The etch step (*O)3SiF + H2O(g) → (*O)2SiF(OH) + *OH (H2O breaking the Si-O back bond; biaxially strained by -2%) on hydroxylated α-cristobalite SiO2(101) (4.9 OH/nm², single silanols) (cell area 1.57 nm²) was studied in transition-state theory on HSE06-D3(BJ)//r2SCAN+rVV10 with a ωB97M-V cluster correction (remark: r2SCAN+rVV10 missed its lab check on barriers; a higher saddle may lie on the way), where its base-10 logarithm of the reaction rate in s⁻¹ per unoccupied site, starting from the gaseous reactant at 1 Torr and 25 °C equals -18.7, its base-10 logarithm of the reaction rate in s⁻¹ per unoccupied site, starting from the gaseous reactant at 1 Torr and 250 °C equals -9.9, its base-10 logarithm of the reaction rate in s⁻¹ per unoccupied site, starting from the gaseous reactant at 1 Torr and 600 °C equals -5.1, its log10 of the elementary-step rate constant in s⁻¹ from the adsorbed state at T = 25 °C equals -18.5, its log10 of the elementary-step rate constant in s⁻¹ from the adsorbed state at T = 250 °C equals -5.5 and its log10 of the elementary-step rate constant in s⁻¹ from the adsorbed state at T = 600 °C equals 1.3.